First-principles data

We ran PBE0 on a Mg atom occupying a Zr lattice site paired with an Al atom occupying a Zr lattice site in monoclinic ZrO$_2$ and found that its pairing energy for Al$_\text{Zr}^{-1}$ + Mg$_\text{Zr}^{-2}$ → (Al$_\text{Zr}$–Mg$_\text{Zr}$)$^{-3}$ (energy released on pairing) is -0.12 eV.
We ran r²SCAN with HSE06 band edges on the Zn vacancy in ZnInGaO$_4$ (R3m) (in the growth that favours it most) (remark: further charges may be stable) and found that its formation energy in the +3 charge state with the Fermi level at the valence band maximum is 1.62 eV, its formation energy in the +2 charge state with the Fermi level at the valence band maximum is 2.34 eV, its formation energy in the +1 charge state with the Fermi level at the valence band maximum is 3.76 eV, its formation energy in the -1 charge state with the Fermi level at the valence band maximum is 5.82 eV and its formation energy in the -2 charge state with the Fermi level at the valence band maximum is 7.60 eV.
We ran r²SCAN+rVV10 on SrCa$_2$SnTe$_4$(10$\bar{1}$) (P2/m) (SrCaTe$_2$-terminated, with CaSnTe$_2$ beneath, from the bulk band edges) and found that its E$_{vac}$ − E$_{CBM}$ is 2.22 eV.
When a P atom occupying a N lattice site paired with a Cd atom occupying a Ga lattice site in hexagonal GaN is calculated with HSE06 (remark: Cd_Ga–P_N can rearrange into a lower defect), the pairing energy for Cd$_\text{Ga}^{0}$ + P$_\text{N}^{0}$ → (Cd$_\text{Ga}$–P$_\text{N}$)$^{0}$ (energy released on pairing) is 0.63 eV and the pairing energy for Cd$_\text{Ga}^{-1}$ + P$_\text{N}^{0}$ → (Cd$_\text{Ga}$–P$_\text{N}$)$^{-1}$ (energy released on pairing) is -0.18 eV.
We ran r2SCAN on a self-trapped hole in AgAsTeO6 (P-31c) and found that its trapping energy is 0.24 eV, its level position above the VBM is 0.65 eV and its structural distortion energy ΔE$_{dist}$ is 0.41 eV.
We ran r2SCAN on FeCr$_2$Te$_4$(100) (C2/m) (terminated by a half-occupied layer of Cr, with 2 Te beneath) and found that its γ$_{surf}$ is 0.36 J/m^2.
When a Fe atom occupying a Mg lattice site in MgZn$_2$Se$_3$ (Cc) is calculated with r²SCAN with HSE06 band edges, the spectral width of the emission at T = 300 K (e⁻ capture, initial q = +1) is 0.28 eV.
When a Hf self-interstitial in Hf$_3$GeO$_8$ (P$\bar{4}$3m) is calculated with r²SCAN with HSE06 band edges, the number of unpaired spins in charge state +4 is 0.00, the number of unpaired spins in charge state +3 is 1, the number of unpaired spins in charge state +2 is 0.00, the number of unpaired spins in charge state 0 is 0.00, the number of unpaired spins in charge state -2 is 0.00 and the number of unpaired spins in charge state -3 is 1.
When an O atom occupying an As lattice site in Zn$_2$Ge$_2$As$_3$P (C2) (site 2a at 0 0.74 0) is calculated with r²SCAN with HSE06 band edges (remark: further charges may be stable), the transition level ε(+1/-1) measured from the VBM is 0.57 eV and the transition level ε(+1/-1) measured down from the CBM is 0.78 eV.
When the (10-10) surface of La2Cu2GeSi (P-6m2) (ending in CuGe over CuSi) is calculated with r2SCAN, the work function φ is 4.54 eV.
When an O self-interstitial paired with an O self-interstitial in monoclinic Ga$_2$O$_3$ is calculated with HSE06 (remark: O_i–O_i(-4) may not be converged), the total magnetic moment in charge state -4 is 0 μB.
When Sb vacancy in InAl3Sb4 (P-43m) is calculated with r²SCAN+rVV10 with HSE06 band edges (remark: further charges may be stable), the E$_{ZPL}$ (electron capture, initial charge +1) is 0.93 eV, the reorganisation energy λ for electron capture by a centre of charge +1 is 0.39 eV, the mean phonon energy E$_{ph}$ for capture of an electron by the +1 charge state is 12 meV, the lower bound on the HR factor for electron capture at charge +1 is 32.1, the classical ΔE$_b$ for nonradiative electron capture at charge +1 is 0.19 eV and the PL peak position for radiative electron capture by the +1 charge state is 0.54 eV.
We ran HSE06 on the Hg vacancy in MgHgSn$_2$P$_4$ (I$\bar{4}$) (remark: further charges may be stable) and found that its transition level ε(+2/+1) measured from the VBM is 0.50 eV, its transition level ε(+2/+1) measured down from the CBM is 0.85 eV, its transition level ε(+1/-2) measured from the VBM is 0.65 eV and its transition level ε(+1/-2) measured down from the CBM is 0.70 eV.
We ran r²SCAN+rVV10 with HSE06 band edges on F on S's site in Bi3GaS6 (Cmc21) (site 8b at 0.16 0.03 0.29, in the growth that favours it most) and found that its formation energy for E$_F$ in the middle of the band gap is 0.05 eV.
When P on Si's site in BaHfSi3O9 (P-6c2) (in the growth that favours it most) is calculated with r²SCAN with HSE06 band edges, the formation energy in the +1 charge state with the Fermi level at the valence band maximum is -3.17 eV and the formation energy in the -1 charge state with the Fermi level at the valence band maximum is 6.97 eV.
When Ba$_7$TeSe$_5$(001) (Cmcm) (terminated by a half-occupied layer of BaTe, with Ba beneath) is calculated with r²SCAN+rVV10, the γ$_{surf}$ is 0.42 J/m^2.